Computed values

Formula & Functional & Highest zone-centre line's slope with pressure [cm⁻¹ per GPa] & Highest zone-centre line's Grüneisen parameter & Highest Raman-active line's slope with pressure [cm⁻¹ per GPa] & Least Grüneisen parameter of a zone-centre line above 50 cm⁻¹ & Bulk modulus under hydrostatic pressure [GPa] & Highest vibration at Γ, without the longitudinal shift [cm⁻¹] \\
\hline
NiZrGe half-Heusler & r²SCAN & 2.84 & 1.70 & 2.84 & 1.70 & 149 & 249 \\